First-principles data

Compound  Symmetry  Theory  Calculated bandgap [eV]  observed
SrO  R3m, No. 160  r²SCANh  4.35  SrO (Fm-3m): band gap = 5.8 eV
Ga$_{2}$Ta$_{2}$Zr$_{3}$Si  Cmcm, No. 63  hybrid DFT (HSE06)  0.00  -
HgTa$_{2}$Hf$_{2}$Si  F222, No. 22  DFT (r2SCAN)  0.00  -
BiPtS3  C2/m  r²SCAN+rVV10  0.48  -
Nb$_{2}$Li$_{7}$O$_{9}$  P$\bar{1}$, No. 2  hybrid DFT (HSE06)  2.93  -
Pb$_{3}$Cu$_{3}$P$_{4}$O$_{16}$  C2/c, No. 15  hybrid DFT (HSE06)  3.66  -
In$_{2}$GeSe$_{5}$  C222$_{1}$, No. 20  r²SCAN+rVV10  0.81  -
FeIn2Te4  P-3m1  hybrid DFT (HSE06)  0.62  -
GaCu$_{3}$Se$_{3}$  Cm, No. 8  hybrid DFT (HSE06)  0.18  -
Cr$_{2}$Se$_{2}$S  P$\bar{1}$, No. 2  r²SCAN+rVV10  0.33  -
Sn$_{5}$MgN$_{4}$  P3m1, No. 156  r²SCAN+rVV10  0.00  -
HfAg$_{2}$GeO$_{5}$  P2$_{1}$/c, No. 14  r²SCAN+rVV10  1.58  -
Zn3InGaN4  P63cm  DFT (r2SCAN)  0.06  -
Y$_{2}$Sr$_{2}$Se$_{5}$  P4/mmm, No. 123  DFT (r2SCAN)  0.00  -
Ni$_{3}$MgS$_{4}$  R$\bar{3}$m, No. 166  DFT (r2SCAN)  0.91  -
ordered K$_{0.5}$Li$_{1.5}$TiF$_{6}$  P312, No. 149  hybrid DFT (HSE06)  6.33  -
Ti$_{3}$SrO$_{4}$  P2$_{1}$, No. 4  r²SCAN+U  0.95  -
Al$_{3}$Fe$_{6}$Mn  P2$_{1}$/m, No. 11  DFT (r2SCAN)  0.00  -
MnReGe$_{2}$  C2/m, No. 12  DFT (r2SCAN)  0.00  -
BeMg$_{3}$O$_{4}$  Cm, No. 8  hybrid DFT (HSE06)  6.13  -
Al$_{2}$FeNiS$_{5}$  Cm, No. 8  r²SCAN+rVV10  0.23  -
Cr2Mo2N3  P63/mmc  DFT (r2SCAN)  0.00  -
MnNb$_{3}$  Immm, No. 71  DFT (r2SCAN)  0.00  -
Ga$_{2}$PtCaO$_{5}$  C2/m, No. 12  DFT (r2SCAN)  0.38  -